When Er3Ca2Te6 [C2/m, #12] is calculated with linear response in r²SCAN, the electron-phonon interaction constant λ is 0.18.

We ran r²SCAN+rVV10 on cation-ordered wurtzite WZn3N4 and found that its atomic volume is 12.1 Å3/atom.

We ran r²SCAN on Rh2Ba [Fd-3m, #227] and found that its formation energy from the elements is -0.15 eV atom⁻¹.

When MnMgSi [P4/nmm, #129] is calculated with r²SCAN, the net spin moment is 0.00 μ_B/atom.

When Sc2O [I41/amd, #141] is calculated with r²SCAN, the crystallographic density Dx is 3.78 g/cm3, the energy relative to the most stable decomposition products is 0 meV/atom, the cohesive energy (E_coh) is 5.77 eV atom⁻¹ and the DOS at the Fermi level is 0.50 per eV per atom.

We ran Boltzmann equation in r²SCAN, with Cd's mass set to 40.1 on spinel CdIn2O4 [Fd-3m] (temperature: 300, mass of: Cd, mass: 40.1) and found that its wave-like tunneling fraction of the lattice thermal conductivity at 300 K from the Boltzmann transport equation in r2SCAN with the mass of one element altered is 2.52 %, its Γ_4ph/Γ_total of heat-carrying phonons at 300 K (r2SCAN, BTE, mass of one element changed) is 4.7 %, its mean free path Λ50 at which the normalized cumulative κ_lat reaches 0.5 (r²SCAN BTE, one element's mass modified, T = 300 K) is 213.8 nm, its lattice thermal conductivity along the a axis at 300 K from the Boltzmann transport equation in r2SCAN with the atomic mass of one element changed is 18.89 W m-1 K-1, its b-axis lattice thermal conductivity at 300 K (BTE, r2SCAN) with the atomic mass of one element changed is 18.89 W m-1 K-1 and its c-axis lattice thermal conductivity at 300 K from the Boltzmann transport equation in r2SCAN with the atomic mass of one element altered is 18.89 W m-1 K-1.

We ran r²SCAN on VLiF5 [C2/c, #15] and found that its crystallographic density Dx is 2.97 g/cm3, its energy relative to the most stable decomposition products is 14 meV/atom and its cohesive energy (E_coh) is 4.66 eV atom⁻¹.

We ran r²SCAN+rVV10 on Bi2Y3Te [P-3m1, #164] and found that its K0 is 62 GPa.